Simulation summary

amorphous SiO2 slab with an areal density of 4.1 OH per nm², etch step (*O)SiF3 + HCl(g) + H2O(g) → *OH + H2O(g) + SiClF3(g) (HCl breaking the last Si-O back bond, with H2O as the proton's relay; once the site has reacted with 2 HF), Si site with initial d(Si–F) = 1.56, 1.57, 1.57 Å and d(Si–O) = 1.60 Å, 1.45 nm² supercell / rev-vdW-DF2//r2SCAN+rVV10 (remark: not checked against measurements; a proton is already shared or passed in the adsorbed state; one patch of a glass that a learned potential made; one site of one small amorphous model; the surface is metastable, as it has a lower form) / co-adsorption energy of both molecules before reaction (negative if bound): -0.92 eV